DFT results

1. ordered Sn0.5Ge0.5Se [P21/c, #14], sheet, 2 layers: r²SCAN hole mass (harmonic mean over directions) 0.275 m_e
2. AlNbO4 [C2/c, #15]: PBEsol hole mass (harmonic mean over directions) 1.085 m_e, shear modulus (Hill average) 98.58 GPa, Young's modulus (Hill average) 259.1 GPa, highest zone-centre vibration of the computed cell 780.2 cm⁻¹, Poisson's ratio (Hill average) 0.314, longitudinal speed of sound in a polycrystal 8.193 km/s
3. Ag2In2TeS3 [C2, #5]: r²SCAN hole mass (harmonic mean over directions) 0.288 m_e, energy of mixing from AgInTe2 and AgInS2 in the I-42d structure 18.93 meV/atom
4. CaAl2Te4 [P4/nbm]: r2SCAN+D4 hole mass (harmonic mean over directions) 0.503 m_e